Computed values

rhombohedral ordered CdSe$_{0.75}$S$_{1.25}$ in #146
functional: r2SCAN meta-GGA
net spin moment: 0.00 Bohr magnetons per atom

ErMgPd in P-62m
functional: r2SCAN meta-GGA
remark: 4f moments left out
net spin moment: 0.00 Bohr magnetons per atom